Calculated properties

- bare Mo(110) versus β-Si3N4(0001) with 6.0 OH and 6.0 NH per nm², initial uptake of tetrakis(dimethylamido)molybdenum with no inhibitor, precursor at 10 Pa: transition-state theory on rev-vdW-DF2//r2SCAN+rVV10 (no better than guessing on published processes) (remark: this method missed its lab check on sticking probabilities; first steps on ideal surfaces, not a film's selectivity; the slab has a lower form; this approach missed its lab check on selectivity; uptake on Mo(110) may be too high; uptake on hydroxylated Si3N4 is rough) orders of magnitude in uptake-rate ratio, Mo(110) over hydroxylated Si3N4, at 150 °C 6.6, orders of magnitude in uptake-rate ratio, Mo(110) over hydroxylated Si3N4, at 250 °C 6.9, orders of magnitude in uptake-rate ratio, Mo(110) over hydroxylated Si3N4, at 350 °C 7.0